| Crystal | Space group | System | Theory | Remark | Result |
|---|---|---|---|---|---|
| bixbyite In₂O₃ | - | Os substitutional on In (Os_{In}), charge +1, spin 1, on the In site with 6 O at a mean 2.18 Å, about Ci symmetry, nucleus: O with 1 Os at 2.05 Å and 3 In at 2.19 to 2.26 Å, 2.05 Å from the atom with the most spin, mean of 2 alike | HSE06 | - | isotropic ¹⁷O HFCC 0.34 MHz; ¹⁷O dipolar hyperfine coupling T (A∥ = a_iso + 2T) -2.56 MHz; oxygen-17 quadrupole coupling constant (QCC) -3.25 MHz; electric field gradient asymmetry parameter 0.26; integrated spin magnetization in the atom's Voronoi volume 0.034 electrons; N_p↑ − N_p↓ in the atom's PAW sphere 0.010 electrons |
| monoclinic HfO₂ | P2₁/c | Sn substitutional on Hf complexed with a Cu interstitial defect (Sn_{Hf}–Cuᵢ), charge 0, spin 1/2, about C1 symmetry, nucleus: Cu with 3 O at 1.97 to 2.03 Å, 1 Sn at 2.45 Å and 2 Hf at 2.75 Å, part of the defect, 2.45 Å from the atom with the most spin | DD-PBE0 on HSE06 geometries | transition-metal guests' couplings missed their lab check; this charge is never the stable one; the orbital term is left out, and may be large | ⁶³Cu anisotropic hyperfine constant b (A∥ = a + 2b) 32.9 MHz |
| interstitial Cl near the interface of HfO2/SiO2 on Si(001) (model 2) | - | 1.7 Å into the amorphous SiO2 from interface 4, the lower (001) face of Si against SiO2, bonded to 1 Si at charge +1, bonded to 1 Hf + 1 Si at charge -1 | HISS | one site in one model; its rebonding leaves an atom further out short of a bond; its depth differs with its charge; the same calculation in HSE06 missed its lab check | defect level (0/-1) above E_V of silicon 0.96 eV |
| Al(N(CH₃)₂)2Cp adsorbed on NiAl(100) with Al termination | - | - | RPBE//rev-vdW-DF2 | the same calculation in rev-vdW-DF2 missed its lab check on binding energies; an adsorbate's ring lies on the surface, and has nearly left its metal | Gibbs adsorption energy within the harmonic approximation at 200 °C and 10 Pa -0.14 eV; Gibbs adsorption energy within the harmonic approximation at 300 °C and 10 Pa 0.25 eV; Gibbs adsorption energy within the harmonic approximation at 400 °C and 10 Pa 0.63 eV |
| CH₃C(CH₂)CH₂* dissociating to CH₃C(CH)CH₂* + H* on Al/Cu-terminated θ-CuAl₂(101) | - | - | harmonic transition-state theory on rev-vdW-DF2 | this method missed its lab check on barriers; the surface itself rearranges | log10 k_fwd (s⁻¹) at 200 °C 1.8; log10 k_fwd (s⁻¹) at 300 °C 3.7; log10 k_fwd (s⁻¹) at 400 °C 5.1 |
| distorted, bare (100) slab of cubic TaN | - | surface Ta atom (bonded to 5 N, and to Cl and Mo of the adsorbate; 0.4 Å below the adsorbate-free surface's top heavy atom) beside intact adsorbed MoOCl4, surface coverage 0.65 nm⁻² | RPBE ΔSCF on r2SCAN+rVV10 geometries | its lab check passed, but had no case like this; the thin slab distorts; the surface is metastable, as it has a lower form; partly dissociated, with a bond stretched by over 18%; the slab is probably too thin, so it may be 0.4 eV off; at best metastable, as a reacted form is lower | Ta 4f7/2 chemical shift referenced to the substrate's own Ta 4f7/2 line 0.08 eV |
| H-covered AlN(0001) surface with (2×2) periodicity and N adatoms | - | reaction GeH4(g) + H* → GeH3* + H2(g) (exchange with a surface group; the molecule's H atom bonds to the surface group's H atom, and the rest of the molecule stays on the surface) at a surface N adatom, slab model with a 1.00 nm² lateral cell | ωB97M-V//r2SCAN+rVV10 | not checked against measurements | E_a (relative to the adsorbed state) 2.98 eV; transition state energy with respect to the isolated reactants 2.69 eV; overall activation energy, largest rise from any state to a later one, with desorption included 2.98 eV |
| reaction Rh(acac)(cod)* → Rh(cod)* + acac* on Rh(211) precovered with 11.2 B per nm² | - | 1.78 nm² cell, acac: acetylacetonate, cod: 1,5-cyclooctadiene | rev-vdW-DF2 | this method missed its lab check on clean surfaces' barriers; the surface itself rearranges | activation energy from the adsorbed reactant 0.35 eV |
| tetragonal titanium tantalum nitride TiTaN₂ | I4₁/amd | one F atom captured by the Ta monovacancy | RPBE on rescaled r2SCAN geometries | not checked against measurements; the real crystal is probably full of vacancies, unlike this ideal one; the lone vacancy reconstructs, with one Ti atom moved from its own site to a site of Ta | log10 of the vacancy-to-host-atom ratio at which half of the fluorine is trapped at 100 °C -20.2; log10 of the vacancy-to-host-atom ratio at which half of the fluorine is trapped at 400 °C -11.1; log10 of the vacancy-to-host-atom ratio at which half of the fluorine is trapped at 800 °C -6.9 |
| zinc-blende SiGe | F-43m | interstitial Co, an ordered alloy, charge 0, spin 3/2, about Td symmetry, nucleus: Co with 4 Si at 2.44 to 2.45 Å and 6 Ge at 2.80 to 2.81 Å, part of the defect and with the most spin | HSE06 | not checked against measurements | cobalt-59 electric quadrupole coupling constant eQV_zz/h 0.00 MHz |
| Zn in the core of the Σ13 (431)[1̄11] STGB in FCC Cu | - | substitutional at Cu site, 1.02 solute atoms/nm² | PBEsol + Landauer transport | the same calculation in r2SCAN missed its lab check on pure metals' clean boundaries; may not be converged | ΔRA relative to the clean boundary -0.009 fΩ m²; Sharvin-corrected specific resistance 0.132 fΩ m²; electron reflection coefficient R (mean) 13.3 %; ballistic Landauer conductance per unit area 1.004 ×10¹⁵ S/m² |
| Si vacancy with added 3 H near the interface of pseudomorphic Si0.75Ge0.25 on Si(001) | - | z = 3.4 Å into Si, with z = 0 at interface 1 | HSE06 | one site in one model; a nearby site is lower; a lower state of another sort isn't counted; not checked against measurements | binding energy (positive if bound) relative to 3 separate atoms of interstitial H 6.8 Å into the Si (Fermi level at the VBM of Si0.75Ge0.25) 5.71 eV; binding energy (positive if bound) relative to 3 separate atoms of interstitial H 6.8 Å into the Si (Fermi level at mid-gap of Si0.75Ge0.25) 7.08 eV |
| (1̄11)-oriented monoclinic ZrO₂ after surface hydroxylation (4.5 × 10¹⁴ OH/cm² in bridging sites) | - | N atom (bonded to 2 C and Hf; one of 2 alike) of intact adsorbed Hf(NEtMe)4, surface coverage 0.75 nm⁻² | r2SCAN ΔSCF on r2SCAN+rVV10 geometries | not checked against measurements; at best metastable, as a reacted form is lower; a bond of the surface opens | change in N 1s binding energy from its value for N bonded to 2 C and one Hf in tetrakis(ethylmethylamido)hafnium(IV) vapour -0.95 eV; N 1s binding energy shift excluding final-state screening, with respect to N bonded to 2 C and Hf in gas-phase TEMAHf -0.06 eV; final-state contribution to the N 1s core-level shift relative to N bonded to 2 C and Hf in gas-phase Hf(NEtMe)4 -0.89 eV |
| gaseous CrO2(OH) | - | name: hydroxodioxochromium | binary-encounter-Bethe (BEB) theory on G0W0 levels//ωB97X-D3(BJ) | not checked against measurements | maximum total electron-impact ionization cross section 8.36 Å²; electron energy at the ionization cross section maximum 100 eV |
| amorphous oxide of In and Ga in the atomic ratio 1:1 | - | O atom (of those within 4 Å) whose 1s level changes most at an O vacancy holding one H (charge -1; with two electrons trapped on metals) | r2SCAN ΔSCF | not checked against measurements; a learned potential made the glass; without the cell's charged background, about 0.2 eV higher per unit of positive charge; some sites may ionize in a larger cell; some sites aren't minima in HSE06; some sites include a lasting rearrangement of the glass; most sites are probably less stable than at charge +1 | ΔBE(O 1s) vs. the defect-free film's O mean, avg. of the 8 sites bonded to 1 In + 2 Ga -0.37 eV |
| [Co(C₂H₃O₂)(OH)(H₂O)₄]+ in water | - | octahedral, singlet, ligand bound by 1 carboxyl O; ligand, in any protonation state: acetate | B3LYP-D4/C-PCM with no outer waters | - | length of the O–H bond to the most positive H atom 0.974 Å; ZPE 441.6 kJ mol⁻¹; number of atoms coordinated to Co 6 |